Computed values

EAM (force field) gives tetragonal FePt2Ni in P4/mmm, No. 123 (uniaxial strain ∥ [001]: +2.4%, transverse dimensions constant) a total energy per atom referenced to zero strain of 4.903 meV atom⁻¹ and a stress along the uniaxial loading direction (positive for tension) of 5.147 GPa.
MACE-MPA-0 (machine-learned potential) predicts that rhombohedral Ag3Cu3Al2 in R-3m, No. 166 ((0001) in-plane biaxial strain of -2.4%) has a total energy per atom referenced to zero strain of 11.79 meV atom⁻¹ and a mean biaxial stress (tension positive) of -5.446 GPa.